Task: estimate the DFT-r2SCAN result for TaSi [No. 141].
Answer: in-plane ρλ product 8.043 10⁻¹⁶ Ω m² and ρ_0λ along c 8.708 10⁻¹⁶ Ω m²

Task: estimate the DFT-r2SCAN result for InAl3P4 [Amm2] (at 1.5 GPa) (remark: without LO-TO splitting).
Answer: highest-frequency Γ mode without LO–TO splitting 446 cm⁻¹

Q: What does DFT (LDA) give for MgCdSeS [I41md]?
A: The longitudinal sound velocity v_l (polycrystalline) is 5.167 km/s, the polycrystalline shear wave velocity is 2.912 km/s and the Debye temperature from elastic wave velocities is 357.3 K.

Task: estimate the DFT-PBEsol result for ordered CGe₀.₅Si₃.₅ [No. 44].
Answer: enthalpy of formation 0.29 eV per atom

Task: estimate the HSE06+BSE result for LiAsF₆ [No. 12].
Answer: lowest direct exciton binding energy 3.662 eV, E_opt (first bright exciton) 5.669 eV and index of refraction at 589 nm (excitons included) 1.464

Task: estimate the DFT-PBEsol result for Sc₆GaN₇ [No. 148] (remark: without LO-TO splitting).
Answer: highest-frequency Γ mode without LO–TO splitting 596 cm⁻¹

Task: estimate the DFT-PBEsol result for ordered Cd₀.₇₅Hg₀.₂₅S₀.₅Se₀.₅ [No. 160] (+1.12% shear strain between [0001] and [11-20]) (remark: doubtful: the gap is so narrow that the bands may be crossed or inverted).
Answer: calculated lowest direct bandgap 0.050 eV

Task: estimate the SevenNet-0 (machine-learned potential) result for Li₂AgPSe₄ [No. 121].
Answer: enthalpy of formation -0.55 eV per atom